First-principles data

With DFT-HSE06, we obtain for GaLa<sub>5</sub>Te<sub>8</sub> (I-4, tetragonal) a calculated widest gap near the Fermi level of 1.361 eV and a calculated gap between filled and empty levels of 1.361 eV.
Calculations on Zn<sub>2</sub>Hg<sub>2</sub>S<sub>3</sub>Se (Cm, monoclinic) with PBE0-1/3 yield a calculated widest gap near the Fermi level of 2.660 eV and a calculated gap between filled and empty levels of 2.660 eV.